Calculations on Si6Ta2Ti (space group C222, No. 21) with DFT-LDA (remark: doubtful: it includes the strain energy of another functional's geometry) yield a formation energy from the elements of -0.6 eV per atom. Calculations on AgCa2Pt3 (space group R-3m, No. 166) with WC yield a mean density of states in a window of roughly ±0.2 eV centred on EF of 0.569 states/eV per atom. With HISS, we obtain for NiTaZn (space group P63/mmc, No. 194) a lowest zone-center optical phonon frequency (negative if imaginary) of 89.39 cm⁻¹. Calculations on In3Ga5P8 (space group P3m1) with GGA-PBEsol yield a compression modulus of 76 GPa. Calculations on CoSnCl2F4 (space group P-1) with HSEsol yield a net magnetization of 0.4 μB per atom. With r²SCAN, we obtain for Ag2CdGeSeTe3 (space group Cm) a mean atomic volume of 31 A^3/atom. Calculations on HgS4Zn3 (space group R3m, No. 160) with DFT-LDA yield a calculated lowest direct bandgap of 0.741 eV. Calculations on CrF3 (space group R-3c, No. 167) with PBEsol+U yield a largest atomic spin magnetic moment of 2.930 Bohr magnetons. When it is measured, the ordered moment is 3 μB (rhombohedral VF3 type, for Cr, neutron diffraction).